{"compound": "Ta3Nb2Mo2P7", "space_group": "P3m1", "system": "neutral Mo vacancy (site 1 of 2), 42-atom cell, from the pure elements", "method": "PET-MAD-S 1.6 (machine-learned potential)", "formation energy [eV]": 1.95}
{"compound": "Eu2SO6", "space_group": "C2/c, no. 15", "system": "neutral oxygen vacancy defect (Vac_O) (site 3 of 3), 36-atom supercell, elemental reference states", "method": "r2SCAN", "formation energy [eV]": 1.90}
{"compound": "GaB2P3", "space_group": "Cm, no. 8", "system": "neutral boron vacancy defect (Vac_B) (site 4 of 4), 24-atom supercell, elemental reference states", "method": "LDA", "remark": "doubtful: it includes the strain energy of another functional's geometry", "formation energy [eV]": 2.08}
{"compound": "Y2GeCl2", "space_group": "R-3m, no. 166", "system": "neutral chlorine vacancy defect (Vac_Cl), 35-atom supercell, elemental reference states", "method": "LDA", "remark": "doubtful: it includes the strain energy of another functional's geometry", "formation energy [eV]": 4.32}
{"compound": "Mo3S5Te", "system": "neutral sulfur vacancy defect (Vac_S) (site 4 of 5) in a sheet, 27-atom supercell, elemental reference states", "method": "SevenNet-l3i5 (machine-learned potential)", "formation energy [eV]": 2.26}
{"compound": "Sc4Ir2PdZn", "space_group": "R-3m, no. 166", "system": "neutral palladium-on-zinc antisite (Pd_Zn), 32-atom supercell, elemental reference states", "method": "PBEsol", "remark": "doubtful", "formation energy [eV]": -1.03}
{"compound": "AgAl", "space_group": "P21/m, no. 11", "system": "neutral neon interstitial (Ne_i), Ag-rich limit, 32-atom supercell", "method": "MACE-MPA-0 (machine-learned potential)", "formation energy [eV]": 0.17}
{"compound": "Sr10Si10O", "space_group": "C2/m, no. 12", "system": "neutral silicon vacancy defect (Vac_Si) (6-fold site), 42-atom supercell, elemental reference states", "method": "PET-MAD-S 1.6 (machine-learned potential)", "formation energy [eV]": 1.49}
{"compound": "TaRh7", "space_group": "Fm-3m, no. 225", "system": "neutral tantalum-on-rhodium antisite (Ta_Rh) (next to 12 Rh), Rh-rich limit, 32-atom supercell", "method": "r2SCAN", "formation energy [eV]": -0.01}
{"compound": "V15Pt", "space_group": "Pm-3m", "system": "neutral Pt-on-V antisite (site 1 of 4), 32-atom cell, V-rich", "method": "HSE06", "remark": "doubtful: it includes the strain energy of another functional's geometry", "formation energy [eV]": 0.54}
{"compound": "Ca6Al2O", "space_group": "C2/m, no. 12", "system": "neutral oxygen self-interstitial (O_i), 36-atom supercell, elemental reference states", "method": "PBEsol", "formation energy [eV]": -6.36}
{"compound": "TiSn3S7Se", "space_group": "R3m, no. 160", "system": "neutral selenium self-interstitial (Se_i), 24-atom supercell, elemental reference states", "method": "PBEsol", "formation energy [eV]": 0.67}